Computed values

According to r2SCAN, substitutional Ca on the Yb site (Ca(Yb)) in YbRhIn5 (space group P4/mmm) (1 in 4) (remark: doubtful) has an electronic density of states near the Fermi level (within about 0.4 eV) of 1.071 states/eV per atom. At the r2SCAN level, Au5Ag4Zn4 (space group I4/m) shows an electronic density of states near the Fermi level (within about 0.4 eV) of 0.274 states/eV per atom. According to r²SCAN+SOC, substitutional Rh on the W site (Rh(W)) in WAl12 (space group Im-3) (1 in 4) (remark: doubtful) has an electronic density of states near the Fermi level (within about 0.4 eV) of 0.277 states/eV per atom. According to HSE03, Ge substituting for Pb in Th5Pb3 (space group P63/mcm) (1 in 12) has an electronic density of states near the Fermi level (within about 0.4 eV) of 0.618 states/eV per atom. According to PBEsol, substitutional Zr on the Mg site (Zr(Mg)) (4-fold site) in majindeite (Mg2Mo3O8) (1 in 4) (remark: doubtful: this method may have relaxed the cell to another structure than the given one) has an electronic density of states near the Fermi level (within about 0.4 eV) of 0.205 states/eV per atom. At the r2SCAN level, a neutral Mo monovacancy (V(Mo)) (15-fold site) in Mo4Cr3 (space group P6/mmm) (28-atom cell) shows an electronic density of states near the Fermi level (within about 0.4 eV) of 0.869 states/eV per atom. According to HSE06, a neutral Se monovacancy (V(Se)) (5-fold site) in Hf3BSe3 (space group P21/m) (28-atom cell) has an electronic density of states near the Fermi level (within about 0.4 eV) of 0.246 states/eV per atom. According to PBEsol, substitutional Ni on the Au site (Ni(Au)) in Sr4AuZn3 (space group Pmm2) (1 in 4) has an electronic density of states near the Fermi level (within about 0.4 eV) of 0.764 states/eV per atom. At the r²SCAN+SOC level, Pb substituting for Pt (site 2 of 2) in Pt2Cu4Al9 (space group R3) (1 in 4) shows an electronic density of states near the Fermi level (within about 0.4 eV) of 0.258 states/eV per atom. At the r2SCAN level, a neutral Au monovacancy (V(Au)) (site 2 of 3) in Pd6Au5Al (space group Immm) (24-atom cell) shows an electronic density of states near the Fermi level (within about 0.4 eV) of 0.410 states/eV per atom. At the r2SCAN level, Ba4Ga2O (space group P21/m) shows an electronic density of states near the Fermi level (within about 0.4 eV) of 0.710 states/eV per atom. At the PBEsol level, Pt2Cu3 (space group Pm) shows an electronic density of states near the Fermi level (within about 0.4 eV) of 0.572 states/eV per atom.